Simulation summary

* HfRuTe (F-43m), at 300 K: DFT-r2SCAN median free path (heat carriers) 48 nm, median speed (heat carriers) 2.4 km/s, median lifetime (heat carriers) 17 ps
* In2CrTeO8 (Cmmm, orthorhombic), absolute temperature 300 K: DFT-r2SCAN median free path (heat carriers) 55 nm, median speed (heat carriers) 3.6 km/s, median lifetime (heat carriers) 13 ps
* aluminum, absolute temperature 300 K: DFT-r2SCAN median free path (heat carriers) 13 nm, median speed (heat carriers) 3.5 km/s, median lifetime (heat carriers) 3.0 ps
* AgAl3As2Te2 (P-4m2, tetragonal), absolute temperature 300 K: r²SCAN+rVV10 median free path (heat carriers) 16 nm, median speed (heat carriers) 1.7 km/s, median lifetime (heat carriers) 9.2 ps
* KNaTiO3 (C2/c, monoclinic), absolute temperature 600 K: DFT-r2SCAN median free path (heat carriers) 3.8 nm, median speed (heat carriers) 3.2 km/s, median lifetime (heat carriers) 1.5 ps
* TiIrZnAl (F-43m, cubic), absolute temperature 600 K: DFT-r2SCAN median free path (heat carriers) 8.6 nm, median speed (heat carriers) 2.6 km/s, median lifetime (heat carriers) 3.4 ps
* NaYSiS4 (P21), at 300 K: DFT-r2SCAN median free path (heat carriers) 8.8 nm, median speed (heat carriers) 2.3 km/s, median lifetime (heat carriers) 3.0 ps
* ordered Sr1.5Ca0.5CuO3 (Cm, monoclinic), absolute temperature 300 K: DFT-r2SCAN median free path (heat carriers) 28 nm, median speed (heat carriers) 3.3 km/s, median lifetime (heat carriers) 8.0 ps
* cerium fluorosulfide (P4/nmm, tetragonal), absolute temperature 600 K: DFT-r2SCAN median free path (heat carriers) 8.9 nm, median speed (heat carriers) 2.6 km/s, median lifetime (heat carriers) 3.2 ps
* Hg-1223 (P4/mmm, tetragonal), absolute temperature 300 K: DFT-r2SCAN median free path (heat carriers) 7.3 nm, median speed (heat carriers) 2.4 km/s, median lifetime (heat carriers) 2.9 ps
* Ba2PtTiO6 (Fm-3m), at 600 K: DFT-r2SCAN median free path (heat carriers) 18 nm, median speed (heat carriers) 3.2 km/s, median lifetime (heat carriers) 4.6 ps
* Ti3Ni4Bi4 (I-42m, tetragonal), absolute temperature 300 K: DFT-r2SCAN median free path (heat carriers) 110 nm, median speed (heat carriers) 2.2 km/s, median lifetime (heat carriers) 50 ps